Simulation summary

orthorhombic CuLa₃O(023) slab in Cmcm, No. 63 by r2SCAN meta-GGA (remark: perhaps lowered by a distortion) -> surface energy 0.80 J/m2
orthorhombic AlCo₅Sc₁₂ in Immm, No. 71 by r2SCAN meta-GGA -> net moment 0.00 μB/atom
orthorhombic Sn₄Tl₃Au₄ in Immm, No. 71 by r2SCAN meta-GGA -> density 11.30 g/cm³, energy above competing phases 10 meV/atom, cohesive energy 3.08 eV/atom, states at Fermi level 0.36 per eV per atom
orthorhombic ThGdTe₆ in Amm2, No. 38 by r2SCAN+rVV10 -> bulk modulus 45 GPa
tetragonal ordered AgIn₀.₅Al₀.₅Se₂ in I-4, No. 82 by the study of doping limits (r2SCAN, against HSE06's band edges) -> n-type doping limit below the conduction-band bottom 0.21 eV, p-type doping limit above the valence-band top 0.07 eV
trigonal Mg₃Se₂S in P-3m1, No. 164 by r2SCAN meta-GGA -> density 3.73 g/cm³, energy above competing phases 19 meV/atom, cohesive energy 3.71 eV/atom
cubic lanthanum stannate (La₂Sn₂O₇) in Fd-3m, No. 227 by r2SCAN meta-GGA -> electronic permittivity by r2SCAN 4.19
AsPO5 in P212121 by the study of doping limits (r2SCAN, against HSE06's band edges) -> p-type doping limit above the valence-band top 1.22 eV